In4SnTe5(110) slab [I4/mmm, no. 139], film thickness 12.4 Å | HSE12s (remark: doubtful: it includes the strain energy of another functional's geometry) | surface energy per unit area 0.2 J/m²
Al2TeSe4(101) slab [I4/m, no. 87], film thickness 9.7 Å | HSE | surface energy per unit area 0.2 J/m²
LuCuO2(11-20) slab [R-3m, no. 166], film thickness 3.4 Å | r2SCAN+rVV10 | surface energy per unit area 1.1 J/m²
Ir5CuAl4(110) slab [P4/mmm, no. 123], film thickness 6.3 Å | HSE (remark: doubtful: it includes the strain energy of another functional's geometry) | surface energy per unit area 2.5 J/m²